Computed values

| crystal | symmetry | case | method | result |
|---|---|---|---|---|
| famatinite Cu3SbS4 | I-42m | +1.5% biaxial strain in the (100) plane | r2SCAN | mean density of states in a window of roughly ±0.2 eV centred on EF 0.151 states/eV per atom; total energy per atom referenced to zero strain 2.082 meV per atom; mean in-plane stress σ∥ (positive = tensile) 1.216 GPa |
| LiLa2ZnIn2 | P-6m2 | - | WC | mean density of states in a window of roughly ±0.2 eV centred on EF 1.112 states/eV per atom |
| trigonal GeZrCSn | P3m1 | - | rev-vdW-DF2 | mean density of states in a window of roughly ±0.2 eV centred on EF 0.636 states/eV per atom |
| cubic RuFe7 | Im-3m | - | PBE | mean density of states in a window of roughly ±0.2 eV centred on EF 1.010 states/eV per atom; spin polarisation of the electronic states near the Fermi level 42.03 %; largest local magnetic moment (spin contribution) 2.384 μ_B |
| C5Si3 | P3m1 | - | RPBE | mean density of states in a window of roughly ±0.2 eV centred on EF 0.154 states/eV per atom |
| cubic CuMg3O4 | Pm-3m | biaxial ε∥ = -0.5%, (001) plane | PBEsol | mean density of states in a window of roughly ±0.2 eV centred on EF 0.170 states/eV per atom; total energy per atom referenced to zero strain 0.599 meV per atom; mean in-plane stress σ∥ (positive = tensile) -1.663 GPa |
| collapsed tetragonal Ca122 | - | - | PBEsol | mean density of states in a window of roughly ±0.2 eV centred on EF 0.481 states/eV per atom |
| tetragonal MnMgSb2 | P4/nmm | - | PBE+D2 | mean density of states in a window of roughly ±0.2 eV centred on EF 0.522 states/eV per atom; largest local magnetic moment (spin contribution) 3.185 μ_B |